Crystal	Space group	System	Theory	Remark	Surface energy [J/m2]
LaCo₄Ru	Cmmm, no. 65	(011) surface plane	r2SCAN	-	1.87
TiP2Se6	Fdd2	(011) surface	r2SCAN	may be polar	0.20
FeInO3	Pna21	(100) surface	r2SCAN	-	1.35
RuReO₄	Pnc2, no. 30	(011) surface plane	r2SCAN	-	1.43
Mg₄TeSe₃	R3m, no. 160	(112̄3) surface plane	r²SCAN+rVV10	-	0.68
AsS₂	P2₁, no. 4	(010) surface plane	r²SCAN+rVV10	-	0.21
Na3HgBiO	Cmcm	(110) surface	r2SCAN	-	0.33
InTaF₆	R3̄, no. 148	(0001) surface plane	r2SCAN	-	0.12